the reaction RuCl2(CO)3* + Zn* → RuCl(CO)3* + ZnCl* on Ru(0001) precovered with 15.7 Zn per nm² (1.59 nm² cell) was studied in rev-vdW-DF2, where its Ru–Cl distance in the transition state, breaking bond equals 2.74 Å, its forming Cl-Zn bond distance at the TS equals 2.71 Å, its ν_imag of the transition state (magnitude, slab frozen) equals 50 cm⁻¹, its net charge on the adsorbate at the saddle point (Bader partitioning) equals -0.85 e and its ZPE difference between transition state and initial state equals -0.04 eV.